When the reaction Ru(acac)2(CO)2* → Ru(CH3C(O)CHC(CH2)O)(acac)(CO)2* + H* on Ru(10-15) precovered with 1.2 acac per nm² (1.69 nm² cell, acac: acetylacetonate) is calculated with rev-vdW-DF2 (remark: this method missed its lab check on clean surfaces' barriers; it binds differently on the clean surface), the energy of the transition state less that on the clean surface, both relative to the gas is 0.31 eV.